Calculated properties

SnSeTe (C2); GW (G0W0@r²SCAN); onset of strong absorption (10 per μm): 1.334 eV; reflectance at 589 nm: 57.00 %; refractive index at 589 nm: 4.206; extinction coefficient at 589 nm: 3.467; refractive index at 193 nm: 1.316; extinction coefficient at 193 nm: 2.145
lead iron niobium oxide (Pb₂FeNbO₆) (I4/mmm); PBEsol (remark: not the ground state); lattice constant a: 5.633 Å; lattice constant c: 7.952 Å